DFT results

| compound | symmetry | theory | remark | net magnetic moment μ [μB per atom] |
|---|---|---|---|---|
| TlSe | Fm-3m | r2SCAN+rVV10 | - | 0.00 |
| CoVO(AsO4) | C2/c | r2SCAN | - | 0.12 |
| Ti4SnB4S | P-6m2 | r2SCAN | - | 0.00 |
| TbAgZn | Pnma | PBE | 4f moments left out | 0.00 |